Simulation summary

orthorhombic BaCl2(001) surface, 18.7 Å film; PBE0@PBE; ionization potential: 8.0 eV
SnSi2(100) surface in No. 119, 4.1 Å film, hydrogen-capped; DFT (LDA); ionization potential: 4.9 eV
ordered Sc0.6Al0.4N(110) surface in No. 139, 4.3 Å film; DFT-PBEsol; ionization potential: 3.6 eV
wurtzite CdS in P63mc, (10-10) surface, 14.3 Å film; PBE+D3(BJ); ionization potential: 6.0 eV; vs experiment: CdS (P63mc): ionisation energy 7.21 eV
AgBaAs(11-20) surface in No. 194, 4.6 Å film; DFT-PBEsol; ionization potential: 3.4 eV
ordered Cd0.5Zn0.5S0.5Se0.5(11-20) surface in No. 156, 8.2 Å film; DFT-PBE; ionization potential: 6.0 eV
Cr2VO6(001) surface in No. 136, 4.3 Å film; rSCAN; ionization potential: 5.1 eV
zinc-blende SiGe in F-43m, (110) surface, 11.7 Å film, hydrogen-capped; rSCAN; ionization potential: 4.7 eV
2H-WTe2, nanosheet, 2 layers; rev-vdW-DF2; ionization potential: 4.8 eV
rocksalt PbSe(110) surface in No. 225, 13.2 Å film; RPBE; ionization potential: 4.5 eV
ordered Ga0.5Al0.5Sb(11-20) surface in No. 160, 8.7 Å film; SCAN; ionization potential: 4.9 eV
hexagonal MoTe2, nanosheet, 1 layer; DFT-PBEsol; ionization potential: 4.9 eV; vs experiment: MoTe2 (P63/mmc): ionisation energy 4.9 eV ((0001) face, photoemission)
Al2CTe(11-20) surface in No. 160, 7.3 Å film; DFT (LDA); ionization potential: 4.9 eV
alpha-quartz GeO2(0001) surface, 9.5 Å film; DFT-PBEsol; ionization potential: 8.2 eV
ordered Sb2Se1.5Te1.5 in No. 6, nanosheet, 2 layers; DFT (LDA); ionization potential: 4.9 eV
InGaN2 in Cm, (010) surface, 8.4 Å film; PW91; ionization potential: 5.4 eV